First-principles data

MACE-MPA-0 (machine-learned potential) run on InCrF4 (space group P-43m) finished: elastic stiffness constant C11 = 23.58 GPa, elastic stiffness constant C12 = 26.79 GPa, elastic stiffness constant C44 = 7.92 GPa
SevenNet-0 (machine-learned potential) run on LiNiGa2 (space group Fm-3m, no. 225) finished: elastic stiffness constant C11 = 78.55 GPa, elastic stiffness constant C12 = 82.80 GPa, elastic stiffness constant C44 = 28.49 GPa